First-principles data

Ga2Al4FeSc2 (I4/mmm), on the lattice of Sc2FeAl4Si2; HSE06 hybrid DFT; elastic modulus C33 221.3 GPa; elastic modulus C44 40.65 GPa; ν_VRH 0.276; polycrystalline longitudinal sound velocity 6.614 km/s; isotropic aggregate VS 3.676 km/s; θD from the mean sound velocity 479.5 K
Ir4CrV3Hf8 (Pm-3m); PET-OMat-S (machine-learned potential); volume per atom 17.2 Å³ per atom